compound & space group & theory & result \\
\hline
Sc3BN & Cmcm & r²SCAN & crystallographic density D_x 3.61 g/cc; crystal binding energy relative to isolated atoms 5.63 eV/atom; DOS at the Fermi level 0.598 per eV per atom \\
AcNi2Sn2 & #11 & GGA-PBEsol & crystallographic density D_x 9.34 g/cc; DOS at the Fermi level 0.69 per eV per atom \\
PbZrF8 & P-1 & r²SCAN+rVV10 & crystallographic density D_x 6.22 g/cc; crystal binding energy relative to isolated atoms 4.70 eV/atom \\
KNaTa2O6 & #148 & r²SCAN & crystallographic density D_x 6.16 g/cc; crystal binding energy relative to isolated atoms 6.36 eV/atom \\